First-principles data

When the (112̄) facet of InSe (indium monoselenide) (Cc) is calculated with r2SCAN (remark: perhaps lowered by a distortion), the surface energy is 0.24 J/m².
When the AuSTl (110) surface (Cmcm) is calculated with r2SCAN, the surface energy is 0.16 J/m².
When the Si₆VW₂ (110) surface (I4/mmm) is calculated with r2SCAN, the surface energy is 2.38 J/m².
We ran r²SCAN+U+rVV10 on the CuLa₃O₆ (110) surface (P2/m) and found that its surface energy is 0.98 J/m².
We ran r2SCAN on the Al₂MgO₉Ta₂ (101̄) surface (Cc) and found that its surface energy is 1.45 J/m².
We ran r2SCAN on the C₂MoSc (101̄4) surface (R3̄m) (remark: perhaps lowered by a distortion) and found that its surface energy is 2.03 J/m².
When the Ca₃OZn (100) surface (Pm3̄m) is calculated with r2SCAN, the surface energy is 0.63 J/m².
When the Dy₉F₁₁S₈ (150) surface (C2/m) is calculated with r²SCAN+rVV10, the surface energy is 1.00 J/m².
We ran r2SCAN on the CLaNi (101) surface (P4₂/mmc) (no spin) and found that its surface energy is 1.45 J/m².
We ran r2SCAN on the B₂CoFe₅ (111) surface (Pmn2₁) and found that its surface energy is 2.51 J/m².
We ran r2SCAN on the Co₂Fe₃Ir₃ (102) surface (P4/mmm) and found that its surface energy is 2.64 J/m².
We ran r2SCAN on the O₁₂Sr₄Ta₃V (111) surface (C2/m) and found that its surface energy is 1.11 J/m².
When the (110) surface of Bi12SiO20 (I23) is calculated with r2SCAN, the surface energy is 0.56 J/m².
When the Cs₃HfLiO₄ (001) surface (P2₁/m) is calculated with r2SCAN, the surface energy is 0.14 J/m².
When the Br₄Sb (210) surface (P4̄3m) is calculated with r²SCAN+rVV10 (remark: perhaps lowered by a distortion), the surface energy is 0.04 J/m².
When the (201) facet of MgSiAs₂ (magnesium silicon arsenide) (P4₁2₁2) is calculated with r2SCAN (remark: may be polar), the surface energy is 0.62 J/m².